Computed values

According to HSE06 on r2SCAN geometries, a Ga atom (neighbours O at 1.83, 1.83, 1.85 and 1.86 Å; nearest metal Ga at 3.01 Å; 4.53 Å from the defect) at an O vacancy holding one H (charge 0; as H on metal; the missing O was bonded to 3 Ga; nearest metals Ga at 1.6 Å, Ga at 1.7 Å, Ga at 2.3 Å, Ga at 3.3 Å and Ga at 3.4 Å) in amorphous Ga-Zn-O with Ga:Zn = 5:1 (remark: not checked against measurements; a learned potential made the glass; this method's Ga and In couplings were 30 to 70% too small in two measured radicals; the isotropic part lacks core polarization; this form is never the stable one in HSE06) has a Fermi contact term of the ⁶⁹Ga nucleus of 32.8 MHz, a ⁶⁹Ga principal hyperfine coupling (smallest in magnitude) of 31.4 MHz, a principal ⁶⁹Ga hyperfine coupling constant of intermediate magnitude of 31.6 MHz and a principal value of A(⁶⁹Ga) with the largest magnitude of 35.4 MHz.
At the HSE06 on r2SCAN geometries level, a Ga atom (neighbours O at 1.83, 1.84, 1.89 and 1.91 Å; nearest metal Zn at 3.09 Å; 4.34 Å from the defect) at an O vacancy with one H 2.1 Å away (charge 0; as H on metal; the missing O was bonded to 1 Ga and 3 Zn; the metals nearest to the vacant site are Ga at 1.7 Å, Zn at 2.1 Å, Zn at 2.4 Å, Zn at 2.4 Å and Zn at 3.3 Å) in amorphous Ga-Zn-O with Ga:Zn = 1:2 (remark: not checked against measurements; a learned potential made the glass; it may ionize in a larger cell; this method's Ga and In couplings were 30 to 70% too small in two measured radicals; the isotropic part lacks core polarization; this form is never the stable one in HSE06) shows a Fermi contact term of the ⁶⁹Ga nucleus of 117 MHz, a ⁶⁹Ga principal hyperfine coupling (smallest in magnitude) of 113 MHz, a principal ⁶⁹Ga hyperfine coupling constant of intermediate magnitude of 113 MHz and a principal value of A(⁶⁹Ga) with the largest magnitude of 123 MHz.
According to LAK on r2SCAN geometries, a Ga atom (neighbours O at 1.85, 1.88 and 1.93 Å; nearest metal Ga at 3.09 Å; 1.75 Å from the defect) with the most spin in its sphere at an O vacancy holding one H (charge 0; as H on metal; the missing O was bonded to 1 In, 2 Ga and 1 Zn; nearest metals Ga at 1.8 Å, In at 1.9 Å, Zn at 2.6 Å, Ga at 2.6 Å and In at 3.6 Å) in amorphous In-Ga-Zn oxide (In:Ga:Zn = 1:2:1) (remark: not checked against measurements; a learned potential made the glass; the isotropic part lacks core polarization; this form is never the stable one in HSE06) has a Fermi contact term of the ⁶⁹Ga nucleus of 1746 MHz, a ⁶⁹Ga principal hyperfine coupling (smallest in magnitude) of 1682 MHz, a principal ⁶⁹Ga hyperfine coupling constant of intermediate magnitude of 1686 MHz and a principal value of A(⁶⁹Ga) with the largest magnitude of 1869 MHz.
At the HSE06 on r2SCAN geometries level, a Ga atom (neighbours O at 1.82, 1.84, 1.87 and 1.87 Å; nearest metal Ga at 3.09 Å; 4.13 Å from the defect) at an O vacancy holding one H (charge 0; as H on metal; the missing O was bonded to 3 Ga; nearest metals Ga at 1.7 Å, Ga at 2.5 Å, Ga at 2.7 Å, Ga at 3.2 Å and Ga at 3.7 Å) in amorphous form of Ga2O3 (remark: not checked against measurements; a learned potential made the glass; this method's Ga and In couplings were 30 to 70% too small in two measured radicals; the isotropic part lacks core polarization; this form is never the stable one in HSE06) shows a Fermi contact term of the ⁶⁹Ga nucleus of 67.5 MHz, a ⁶⁹Ga principal hyperfine coupling (smallest in magnitude) of 64.9 MHz, a principal ⁶⁹Ga hyperfine coupling constant of intermediate magnitude of 65.4 MHz and a principal value of A(⁶⁹Ga) with the largest magnitude of 72.3 MHz.